DFT results

At the r2SCAN+rVV10 level, the band of the bend of NH bonded to two Si (mixed with the torsion of NH2 bonded to Si; the lower in wavenumber of 2 such; one mode per cell) at the reacting site before the step N-H* + N-HfCl3* → (N)2HfCl2* + HCl (earlier: HfCl4 binds at N-H and loses Cl as HCl) on (0001) surface of β-Si3N4 bearing 6.0 NH2 and 6.0 NH per square nanometer (in-plane cell area of 1.5 nm²) shows a portion of the band attributable to the stated motion of 54 %.
According to PBEsol on r2SCAN geometries, vanadium replacing Ti in titanium monocarbide (TiC) (Fm-3m) (chemical-potential range limited by precipitation of the pure elements or by vacancies forming spontaneously, without other compounds as competing phases) (remark: not checked against measurements) has a defect formation energy of dissolved V, Ti-rich chemical potentials, bulk V reference of -0.52 eV and a defect formation energy of dissolved V, C-rich chemical potentials, bulk V reference of -1.19 eV.
At the ωB97X-D3(BJ) level, gaseous GaMe2(hmds)⁻ (doublet, anion of: (bis(trimethylsilyl)amido)dimethylgallium) shows a Hirshfeld charge of the gallium atom of 0.21 e, a Hirshfeld charge on each CH3 ligand of -0.30 e, a Hirshfeld charge on the hexamethyldisilazide ligand of -0.61 e, a Hirshfeld spin density on Ga of 0.62, a Hirshfeld fragment spin population per methyl ligand of 0.09 and a Hirshfeld spin population on the bis(trimethylsilyl)amido ligand of 0.19.
According to r²SCAN, an O vacancy with added NH near the interface of nitrided SiO2 on the polar faces of 4H-SiC (Si-face (0001) 4H-SiC/nitrided a-SiO2 interface 1, 0.9 Å on the SiO2 side) (remark: one site in one model; the passivant doesn't stay bonded at the defect; includes a wider rearrangement of the stack; its rebonding leaves an atom further out short of a bond; not checked against measurements) has an energy released on binding a free NH radical (positive if bound), charge +2 throughout of 7.81 eV, an energy released on binding a free NH radical (positive if bound), charge +1 throughout of 7.25 eV and a binding energy (positive if bound) relative to a free NH radical (Fermi level at the VBM of 4H-SiC) of 7.55 eV.
At the r²SCAN level, interstitial Zn in W (Pm-3n) (remark: not checked against measurements) shows a heat of solution of Zn from bulk zinc of 6.85 eV.
At the HSE06 ΔSCF on r2SCAN+rVV10 geometries level, an F atom (bonded to In of the surface) of the adsorbed product of the step WF6 → WF5* + F* on bare (110) face of InP (coverage = 0.68/nm2) (remark: not checked against measurements; the product may have lower forms) shows a F 1s XPS chemical shift referenced to the F atom bonded to W in the free WF6 molecule of -6.13 eV.
According to PBE0-D3(BJ)/SMD//B3LYP-D4, wet-chemical oxidation of the Si-Si bond in the silicon model cluster SiF3-SiF3 by aqueous H2O2 (stepwise oxidation mechanism, 3 additional explicit waters, etchant concentration 1 mol/L) (remark: this method missed its lab check) has a TS5 Gibbs free energy w.r.t. reactants at infinite separation (H transfer, 25 °C) of 10.5 kJ/mol, a ΔG of the fifth intermediate (adduct) vs. separated reactants at 25 °C of 5.2 kJ/mol, a G(Int6, adduct) − G(separated reactants) at 25 °C of -9.2 kJ/mol, a Gibbs energy of the seventh transition state relative to the separated reactants (2 Si-O bonds form, Si-Si breaks, O-O breaks and H transfer, 25 °C) of -4.7 kJ/mol and a free energy of the product complex with respect to the isolated reactants at 25 °C of -568.6 kJ/mol.
At the TASK on r2SCAN geometries level, Si-doped Zn2SnO4 (P4122), 12.5% Si_Sn, 1.5×10²¹ cm⁻³ (periodic dopants in the neutral charge state, lattice vectors of the r2SCAN-relaxed undoped host, spin-orbit effects omitted) (remark: not checked against measurements) shows a shift of the valence band maximum on doping, referenced to the host atomic cores of 0.027 eV, an unfolded spectral weight of the valence band maximum of 95 %, a VBM weight on Si of 0.0 %, a CBM shift upon doping, with host-core alignment of 0.045 eV, a conduction-band-edge spectral weight after doping of 99 % and an atom-projected weight of Si at the conduction band edge EC of 1.1 %.
At the HSE06-D3//r2SCAN+rVV10 level, CO2 over fluorinated rutile SnO2(110) bearing F at 4.7 nm⁻² in terminal and 4.7 nm⁻² in bridging sites (0.78 intact molecules per nm²) (remark: not checked against measurements; depends on the slab's thickness) shows a binding energy to the surface (negative if bound) of -0.29 eV.
At the r2SCAN+rVV10 level, a gain peak (mostly the O-H stretch of weakly hydrogen-bonded OH bonded to Si) in the infrared difference spectrum (after less before, reacting groups only, field normal to the surface, 20 cm-1 line width) of the step O-SiMe3* + WF6 → O-WF5* + SiMe3F (earlier: SiMe3(NMe2) binds at O-H and loses NMe2 as HNMe2) on α-cristobalite SiO2(101) with 4.9 single silanols per nm² (1.6 nm² cell) (remark: not checked against measurements; the product may have lower forms) shows a per-cell gain in infrared absorption intensity, given as that of one equally tall line of 61 km/mol.
According to PW6B95-D3(BJ)//ωB97X-D3(BJ), the product complex of the gas-phase ligand exchange Ru(acac)2(CO)2 + Al(CH3)3 → Ru(acac)(CH3)(CO)2 + Al(acac)(CH3)2 (singlet; acac: acetylacetonate) (remark: not checked against measurements) has a ΔH_298 with respect to the isolated reactants of -171.1 kJ/mol.
According to r²SCAN, the C_As–V_B center in cubic boron monoarsenide (charge 0, C3v symmetry, local vibrational mode: the highest of 5, 2-fold degenerate) (remark: a nearby empty level may soften the modes too much; another spin is lower in r2SCAN) has a change in harmonic wavenumber when the defect's carbon-12 atom is replaced by carbon-13 of -20.3 cm-1.